Calculated properties

Formula  Symmetry  Theory  Result
AlGeSe  #164  DFT-HSE06  calculated minimum direct band gap 1.42 eV
CuCl2  C2/c  DFT-r2SCAN  calculated minimum direct band gap 1.05 eV
EuBeSiS4  #23  r2SCAN+U, with Eu²⁺ and U = 5 eV  lowest empty 4f level in r2SCAN+U 10.9 eV; highest filled 4f level in r2SCAN+U 0.4 eV
NaCo3O6  #12  r2SCAN+rVV10  net magnetization 0.00 Bohr magnetons per atom
Fe2VF6  #136  r2SCAN+rVV10  net magnetization 0.00 Bohr magnetons per atom
CsMnO2(OH)  Cmcm  r2SCAN+U  maximum on-site magnetic moment 2.52 μ_B; μ0M 0.00 T; E(lowest non-FM order) − E(FM) -64 meV per magnetic atom
Mg2TeS  #122  HSEsol  calculated minimum direct band gap 3.32 eV; ρ 3.18 g/cm3; ΔE vs. competing phases 58 meV/atom
La2Co2O3Te2  #139  DFT-r2SCAN  mean atomic volume 19.1 Å³ per atom
CaAu2O3  #49  DFT-r2SCAN  ρ 9.31 g/cm3; E_coh 4.00 eV per atom; density of states at the Fermi level 0.07 per eV per atom
Re5Os2B4  R-3m  DFT-r2SCAN  incompressibility 377 GPa
KCuSc2S4  #63  DFT-r2SCAN  ρ 3.30 g/cm3; ΔE vs. competing phases 7 meV/atom; E_coh 4.83 eV per atom
K3GaAs2  #72  HSEsol  heat of formation -0.53 eV per atom